Calculated properties

formula, functional, result
abstraction reaction Zn(C2H5)2 + H → Zn(C2H4)(C2H5) + H2 in the gas phase, ωB97X-D3(BJ), Hirshfeld charge on the Zn in the first product 0.46 e; H-H distance (new bond in the second product) 0.76 Å; H-H Mayer bond order (new bond in the second product) 1.00
gas-phase abstraction from Zn(CH3)2 by OH to form Zn(CH2)(CH3) and H2O, ωB97X-D3(BJ), Hirshfeld charge on the Zn in the first product 0.46 e; O-H distance (new bond in the second product) 0.96 Å; O-H Mayer bond order (new bond in the second product) 1.00; Hirshfeld charge on the O in the second product -0.33 e